How well do first-principles methods describe MgF2 (Pnma)?

### Bulk modulus
| source | value | notes |
|---|---|---|
| r2SCAN+rVV10 | 44 GPa | calculated |
| r2SCAN+U | 38.8 GPa | calculated |
| expt. | 163 GPa | PbCl2 type |